Simulation summary

Task: estimate the HSE06 on r²SCAN+rVV10 geometries result for an R-stacked WS₂(top)/MoS₂(bottom) bilayer in the AbA CaC registry (sites listed from the bottom up, capitals for anions, layers strained to match, external perpendicular electric field D/ε_0, positive pointing up, clamped ions) (remark: not checked against measurements).
Answer: out-of-plane electronic polarisability per unit area over ε_0 (gradient of the potential step against field) 10.10 Å

Q: What does DFT (LDA) give for the WSSe/WSSe bilayer (AbA BcB, bottom layer S-W-Se, top layer Se-W-S, both read upward) (stacking written from the bottom layer up, anion sites capitalized, field D/ε0 applied normal to the layers, positive toward the top, no relaxation in the field) (remark: not checked against measurements)?
A: The out-of-plane electronic polarisability per unit area over ε_0 (gradient of the potential step against field) is 10.77 Å.

Q: What does HSE06 on r²SCAN+rVV10 geometries give for bilayer PtS₂ (antiparallel, AbC AcB stacking) (stacking written from the bottom layer up, anion sites capitalized, field D/ε0 applied normal to the layers, positive toward the top, no relaxation in the field) (remark: not checked against measurements)?
A: The out-of-plane electronic polarisability per unit area over ε_0 (gradient of the potential step against field) is 8.93 Å.

Task: estimate the HSE06 on r²SCAN+rVV10 geometries result for an α-In₂Se₃-type In₂S₃ bilayer with AcBbA BcCaB stacking and the fourfold-coordinated cations of both layers next to the interface (stacking written from the bottom layer up, anion sites capitalized, field D/ε0 applied normal to the layers, positive toward the top, no relaxation in the field) (remark: not checked against measurements).
Answer: out-of-plane electronic polarisability per unit area over ε_0 (gradient of the potential step against field) 15.21 Å

Q: What does rev-vdW-DF2 give for a 3-layer WS₂ nanosheet with AbA CaC AbA interlayer registry (stacking written from the bottom layer up, anion sites capitalized, field D/ε0 applied normal to the layers, positive toward the top, no relaxation in the field) (remark: not checked against measurements)?
A: The out-of-plane electronic polarisability per unit area over ε_0 (gradient of the potential step against field) is 15.59 Å.

Task: estimate the rev-vdW-DF2 result for a 3-layer stack of H-MoTe2 in AbA BcB AbA stacking (stacking written from the bottom layer up, anion sites capitalized, field D/ε0 applied normal to the layers, positive toward the top, no relaxation in the field) (remark: not checked against measurements).
Answer: out-of-plane electronic polarisability per unit area over ε_0 (gradient of the potential step against field) 19.19 Å

Task: estimate the DFT (LDA) result for bilayer SnSe₂ (antiparallel, AbC AcB stacking) (stacking written from the bottom layer up, anion sites capitalized, field D/ε0 applied normal to the layers, positive toward the top, no relaxation in the field) (remark: not checked against measurements).
Answer: out-of-plane electronic polarisability per unit area over ε_0 (gradient of the potential step against field) 10.82 Å

Task: estimate the r²SCAN+rVV10 result for an R-stacked bilayer of trigonal prismatic MoS₂ with the top-layer anions directly above the bottom-layer metal atoms (stacking written from the bottom layer up, anion sites capitalized, field D/ε0 applied normal to the layers, positive toward the top, no relaxation in the field) (remark: not checked against measurements).
Answer: out-of-plane electronic polarisability per unit area over ε_0 (gradient of the potential step against field) 10.23 Å